DFT results

LAK gives C_N (site 3 of 5) in Al₂B₂GaN₅ [No. 160] (20% C-doped) (remark: doubtful) a total spin moment per cell of 0.234 Bohr magnetons and a largest on-site spin moment of 0.125 Bohr magnetons. r2SCAN meta-GGA gives the (001) surface of CoTa2O6 [P42/mnm] (9.0 Å film) a largest on-site spin moment of 2.656 Bohr magnetons. HSE06@PBE gives an atomically thin sheet of GaInSe₂ [No. 160] (4L) (remark: doubtful) an EA of 4.7 eV. DFT (PBE) predicts that Zn_Au in rubidium auride (RbAu) [No. 221] (substituted fraction x = 1/16) (remark: doubtful) has a total spin moment per cell of 0.245 Bohr magnetons and a largest on-site spin moment of 0.033 Bohr magnetons. r2SCAN+D3(BJ) gives the (112̄0) surface of lithium antimonate (LiSbO₃) [No. 148] (7.8 Å thick) an EA of 5.0 eV. PET-MAD-S 1.6 (machine-learned potential) predicts that C₃Hf₂Ti [No. 139] has an atomic volume of 12 A^3/atom. PBE+D2 gives an atomically thin sheet of niobium disulphide (NbS₂) [No. 164] (3L) a DOS near E_F (about ±0.2 eV) of 0.558 states/eV per atom. DFT (PBEsol) gives C40 vanadium disilicide a formation energy from the elements of -0.6 eV atom⁻¹. As measured, it has a formation enthalpy of -122 kJ/mol, or -0.422 eV/atom (298 K, Knudsen effusion mass spectrometry). r2SCAN meta-GGA gives the (100) surface of Ge₃IrLa [No. 107] (8.8 Å thick) an E_vac − E_F of 4.2 eV. DFT (PBEsol) gives GeO₈SnZr₂ [No. 121] an atomic volume of 11 A^3/atom. revPBE predicts that Ga3AlSb2As2 [Pmm2] has a computed largest gap near E_F of 0.313 eV and a computed energy of the lowest unoccupied state relative to the highest occupied state of 0.313 eV. DFT (PBEsol) predicts that the (112̄0) surface of SSeTeZn₃ [No. 156] (8.1 Å thick) has a ⟨d_NN⟩ of 2.371 Å, a film thickness measured between the outermost atomic centers of 7.002 Å and a minimum nearest-neighbour distance of 2.254 Å.